Simulation summary

compound; symmetry; case; experiment; theory; result
Cs2LiSbF6; P4/nmm; -; -; r2SCAN+rVV10; B0 33 GPa
CsY(SeO3)2; P63mc; -; -; GGA-PBE; formation enthalpy -1.77 eV per atom
LaTiTaO6; C2/c; -; -; GGA-PBE; magnetic moment per atom 0.00 μ_B/atom
RbTaWO6; Imma; -; RbTaWO6 (Fd-3m): band gap = 3.8 eV (powder); r²SCAN; theoretical energy gap 3.26 eV
Mg3Cl5F; P31m; -; -; PET-MAD corrected by r2SCAN+rVV10; latent heat of melting per unit mass 285 kJ/kg
TiBO3; C2/c; -; -; GGA-PBE; magnetic moment per atom 0.00 μ_B/atom
CsC8P; P-1; -; -; r2SCAN+rVV10; "D_calc 3.01 g/cm3; atomization energy per atom 6.64 eV per atom"
RhO(OH); R3m; NSP calculation; -; r²SCAN; volume per atom 9.3 Å^3/atom